{"compound": "gaseous NiCl2(AsH3)⁻", "system": "doublet, anion of: (arsine)dichloronickel", "method": "ωB97X-D3(BJ)", "shortest centre–ligand Ni–Cl bond distance [angstrom]": 2.225, "longest Ni–Cl distance from the central atom to a ligand [angstrom]": 2.253, "distance between the nickel and arsenic atoms [angstrom]": 2.320, "minimum As-Ni-Cl angle [degrees]": 95, "maximum As-Ni-Cl angle [degrees]": 113, "∠Cl–Ni–Cl [degrees]": 151}